| Crystal | Space group | Functional | Result |
|---|---|---|---|
| AgIn4S8Sn | R3m | DFT (r2SCAN) | real part of the dielectric constant at a wavelength of 633 nm 6.9; ε″(633 nm) 1.2 |
| Au2Ga2ScZn2 | R-3m | DFT (r2SCAN) | partial DOS of Sc 3d states at E_F per eV and Sc atom 0.64; partial DOS of Au 5d states at E_F per eV and Au atom 0.082; partial DOS of Zn 3d states at E_F per eV and Zn atom 0.005; partial DOS of Ga 4s states at E_F per eV and Ga atom 0.047; partial DOS of Ga 4p states at E_F per eV and Ga atom 0.23 |
| stannite CoCu2GeSe4 | - | r²SCAN shifted to the HSE06 gap | ordinary refractive index at 589 nm 3.41; n_c(589 nm) 4.26 |
| P6Sb4Se18 | P21/c | hybrid DFT (HSE06) | calculated band-gap energy 2.07 eV |